We ran PBE0 on ordered Sn0.25Ge0.125Si0.625 (P1) (remark: doubtful: it includes the strain energy of another functional's geometry) and found that its energy of mixing ΔE_mix (reference states: Sn3Si5 and Ge3Si5, both in space group Cm) is 25.16 meV atom⁻¹.